Computed values

GaBAsSb in P3m1 by PBEsol → lowest optical phonon frequency at Γ (imaginary shown as negative) 28.52 cm-1
Pt₇Zn in Fm3̄m by HISS → lowest optical phonon frequency at Γ (imaginary shown as negative) 86.97 cm-1
Nb₅Ni in P4/mmm by PBEsol → lowest optical phonon frequency at Γ (imaginary shown as negative) 67.89 cm-1
IrPt₂Al₂ in P3̄m1, under an applied pressure of 5 GPa by HSE06 → lowest optical phonon frequency at Γ (imaginary shown as negative) 131.7 cm-1
Li₃PSe₃S in Cm by r2SCAN → lowest optical phonon frequency at Γ (imaginary shown as negative) 64.18 cm-1, mean electronic dielectric constant ε_∞ 4.501, polarization-averaged long-wavelength refractive index 2.122
In₄PbS₃ in I4/mmm by HSE06 → lowest optical phonon frequency at Γ (imaginary shown as negative) -49.97 cm-1
Mg₂Ga₃ in R3̄m by r2SCAN → lowest optical phonon frequency at Γ (imaginary shown as negative) 67.84 cm-1
lithium antimonide in Fm3̄m, +1.2% [110]/[001] shear strain by HSE06 → lowest optical phonon frequency at Γ (imaginary shown as negative) 163.5 cm-1
ReB2-type ruthenium diboride, uniaxial [0001] strain of -1% by PET-OMAD-S (machine-learned potential) → lowest optical phonon frequency at Γ (imaginary shown as negative) 183.9 cm-1
Ti2TaMo3 in Cmmm by r2SCAN → lowest optical phonon frequency at Γ (imaginary shown as negative) 119.5 cm-1
AuCuAl2Se4 in I-4 by SevenNet-l3i5 (machine-learned potential) → lowest optical phonon frequency at Γ (imaginary shown as negative) 19.77 cm-1
ZrPd₅ in Cmmm by PBEsol → lowest optical phonon frequency at Γ (imaginary shown as negative) 124.6 cm-1
AuInPd₂ in Pmm2 by PBEsol → lowest optical phonon frequency at Γ (imaginary shown as negative) 67.40 cm-1, λ_e-ph 0.183, conduction-electron mean free path at 300 K 20.38 nm
Li₂Al in C2/m by PBEsol → lowest optical phonon frequency at Γ (imaginary shown as negative) 141.5 cm-1
Hf2TaC3 in I4/mmm by PBEsol → lowest optical phonon frequency at Γ (imaginary shown as negative) 139.8 cm-1, basal-plane resistivity due to electron-phonon scattering at 300 K 16.15 μΩ-cm, phonon resistivity ρ_ph parallel to c at T = 300 K 12.42 μΩ-cm, λ_e-ph 0.435, conduction-electron mean free path at 300 K 9.303 nm
BaB₂SiTe₆ in P1, lattice parameters set to BaB₂SiSe₆ values by PET-MAD-S 1.6 (machine-learned potential) → lowest optical phonon frequency at Γ (imaginary shown as negative) 69.73 cm-1